Simulation summary

Calculations on Hf2TiVO8 [Immm] with SevenNet-l3i5 (machine-learned potential) yield an average volume per atom of 12 Å³/atom.
With WC, we obtain for wurtzite BeTe [P63mc] an average volume per atom of 22 Å³/atom.
Calculations on ScCr2AlO6 [R3] with LDA+U yield an effective mass of electrons of 2.27 m0.
With MS-B86bl, we obtain for LiLuNiPb [F-43m] (+1.5% (001) biaxial strain) an average volume per atom of 18 Å³/atom.